crystal; system; functional; remark; result
amorphous Ga2O3; "Ga atom (bonded to 4 O; 3.50 Å from the defect) at interstitial H (charge -1; as a hydroxyl; nearest metals Ga at 2.4 Å, Ga at 2.4 Å, Ga at 2.9 Å, Ga at 3.3 Å and Ga at 3.4 Å)"; DFT (r2SCAN); "not checked against measurements; a learned potential made the glass; metals trap two of the electrons; includes a lasting rearrangement of the glass; without the cell's charged background, about 0.2 eV higher per unit of positive charge; with the core hole its sign may differ"; "initial-state Ga 1s core-level binding energy shift relative to the Ga average in the defect-free film -0.15 eV; Ga 1s binding energy shift in the initial-state approximation, relative to the same atom without the defect 0.08 eV"
amorphous InGaZnO4 (cooled at 3 K/ps); "Zn atom (bonded to 4 O and 1 H; to 4 O without the defect; 1.89 Å from the defect) at an O vacancy holding one H (charge -1; as H on metal; the missing O was bonded to 2 Ga and 2 Zn; nearest metals Ga at 1.6 Å, Zn at 1.7 Å, Zn at 2.0 Å, Ga at 2.5 Å and Zn at 3.4 Å)"; DFT (r2SCAN); "not checked against measurements; a learned potential made the glass; it may ionize in a larger cell; metals trap two of the electrons, and in HSE06 such forms are almost never as stable as charge +1; without the cell's charged background, about 0.2 eV higher per unit of positive charge; with the core hole its sign may differ"; "initial-state Zn 1s core-level binding energy shift relative to the Zn average in the defect-free film -0.18 eV; Zn 1s binding energy shift in the initial-state approximation, relative to the same atom without the defect 0.13 eV"
baddeleyite (zirconium dioxide); gallium replacing zirconium adjacent to fluorine replacing oxygen, charge +1, spin 1/2, on the O site with 3 Zr at a mean 2.09 Å, about C1 symmetry, nucleus: O with 3 Zr at 2.04 to 2.19 Å, 2.8 Å from the atom with the most spin; r2SCAN on HSE06 geometries; "a lower, rearranged state exists; the sign means little, as η is near 1"; eQV_zz/h at the ¹⁷O nucleus 0.93 MHz
TiN (titanium mononitride); vacancy-mediated nickel diffusion on the titanium sublattice, path: the lowest for long-range travel; DFT (r2SCAN); not checked against measurements; "migration barrier 2.58 eV; migration volume ΔVm = ∂Em/∂P 4.8 Å³; minimum ∂Em/∂ε_biax over orientations, (001) plane, tensile strain positive -205 meV/%; highest slope of migration energy vs. tensile biaxial strain in the (001) plane among hop orientations -94 meV/%; lowest (signed) strain coefficient of the migration energy among orientations, under uniaxial tension along [100] -94 meV/%; largest (most positive) strain coefficient of the migration energy among orientations, under uniaxial tension along [100] -2 meV/%"
single interstitial Ir atom in a-Zr₂Al₂O₇; charge +1, mean over cells; DFT (r2SCAN); "not checked against measurements; a learned potential made the glass; a lower path may be missing"; barrier for 10 Å migration out of its deepest site 3.88 eV
cyclo[CH₂CH₂CH₂CH₂CH₂CH₂CHCH]* + * → cyclo[CH₂CH₂CH₂CHCH₂CH₂CHCH]* + H* over Pt(111); -; optB88-vdW//rev-vdW-DF2; not checked against measurements; reaction energy with each species adsorbed separately 0.13 eV
aqueous-phase ligand exchange [Hg(C₃H₃O₄)(OH)(H₂O)₂] + C₃H₂O₄²⁻ → [Hg(C₃H₂O₄)₂(H₂O)]²⁻ + 2 H₂O; ligand, in any protonation state: malonate; DLPNO-CCSD(T)/CBS//B3LYP-D4 plus ωB97M-V/SMD solvation with no outer waters; "the same calculation in ωB97M-V/SMD missed its lab check; the method's mean absolute error on like measurements is 9.5 log units"; decadic logarithm of the complexation constant at 25 °C 7.2
parallel bilayer of CdI2-type PbCl2 with its upper layer shifted 7/12 of the cell's long diagonal from AbC CaB stacking; sites lettered from the bottom, anions in capitals, AbC AbC is at 1/3; r2SCAN+rVV10; not checked against measurements; "bilayer energy minus that of the AbC AbC stacking sequence -4.79 meV per unit cell; vertical separation between the closest atomic planes of neighboring layers 2.784 Å"